HSE06 run on AlN (aluminium nitride), S-Zr pair (S(N)–Zr(Al)), charge +1, spin 1/2, about Cs symmetry, nucleus: Al with 3 N at 1.85 to 1.86 Å and 1 S at 2.20 Å, 3.75 Å from the atom with the most spin, mean of 2 alike (remark: the isotropic part lacks core polarization) finished: aluminum-27 A-tensor principal value closest to zero = 5.61 MHz, principal ²⁷Al hyperfine coupling of second-largest magnitude = 6.00 MHz, principal ²⁷Al hyperfine coupling of largest magnitude = 8.49 MHz
HSE06 run on alpha-aluminum(III) oxide, La-vacancy pair (La(Al)–V(O)), charge +1, spin 1/2, about C1 symmetry, nucleus: Al with 5 O at 1.74 to 1.98 Å, 3.86 Å from the atom with the most spin (remark: the isotropic part lacks core polarization) finished: aluminum-27 A-tensor principal value closest to zero = 20.4 MHz, principal ²⁷Al hyperfine coupling of second-largest magnitude = 20.6 MHz, principal ²⁷Al hyperfine coupling of largest magnitude = 32.3 MHz